Calculated properties

formula & space group & theory & result \\
\hline
Cs$_{3}$CuO$_{3}$ & Imm2 & r²SCAN & formation energy from the elements -1.13 eV/atom \\
Th$_{2}$C & Pmmn & r²SCAN & G 47 GPa; E-modulus 116 GPa \\
AsS3 & C2 & HSE & computed lowest direct bandgap 3.12 eV \\
ZrPtGa & P$\bar{6}$2c & r²SCAN & formation energy from the elements -1.08 eV/atom \\